Calculated properties

the orthorhombic Ta2NbO7F(100) surface (space group Cmmm, orthorhombic) (top layer 2 O, then Ta2NbO3F, from the bulk band edges) was studied in r²SCAN, where its valence band maximum below the vacuum level equals 7.6 eV.

Within HSE, the monoclinic Ag3PO4(10-1) surface (space group C2/c, monoclinic) (top layer half a layer of Ag, then O, from the bulk band edges) is found to have a valence band maximum below the vacuum level of 5.8 eV.

Within HSE, the chalcopyrite CuAlS2(101) surface (space group I-42d, tetragonal) (top layer Cu, then S and Cu, from the bulk band edges) is found to have a valence band maximum below the vacuum level of 6.1 eV.

The (111) surface of AlNbO4 (space group P2/c) (ending in O over O and O, from the bulk band edges) was studied in HSE, where its valence band maximum below the vacuum level equals 8.4 eV.

The (10-1) surface of K4Ti3S14 (space group C2/c) (ending in S over K, from the bulk band edges) was studied in r²SCAN, where its valence band maximum below the vacuum level equals 4.8 eV.

Within HSE, the monoclinic CH3NH3AsO2·H2O(101) surface (space group P21, monoclinic) (top layer half a layer of H, then 2 H, N (out of HN) and C, from the bulk band edges) is found to have a valence band maximum below the vacuum level of 5.2 eV.

Within HSE, the tetragonal Sr2YTaO6(001) surface (space group I4/m, tetragonal) (top layer O, then 2 Sr, from the bulk band edges) is found to have a valence band maximum below the vacuum level of 5.3 eV.

Within r²SCAN, the orthorhombic Ag2CuF4(201) surface (space group Cmmm, orthorhombic) (top layer F, then Ag2CuF2, from the bulk band edges) is found to have a valence band maximum below the vacuum level of 5.8 eV.

Within HSE, the triclinic ordered Ba0.75Sr0.25MoO4(01-1) surface (space group P1, triclinic) (top layer BaSr, then 2 O, from the bulk band edges) is found to have a valence band maximum below the vacuum level of 6.9 eV.

Within HSE, the monoclinic BaV2O6(010) surface (space group C2/m, monoclinic) (top layer BaV2O6, then BaV2O6, from the bulk band edges) is found to have a valence band maximum below the vacuum level of 7.8 eV.

Within r²SCAN, the monoclinic CsUO2(SeO3)Cl(001) surface (space group P21/c, monoclinic) (top layer O, then Cs, from the bulk band edges) is found to have a valence band maximum below the vacuum level of 6.7 eV.

Within HSE, the orthorhombic ZnInAlO4(010) surface (space group Cmcm, orthorhombic) (top layer 2 O, then Zn, from the bulk band edges) is found to have a valence band maximum below the vacuum level of 8.7 eV.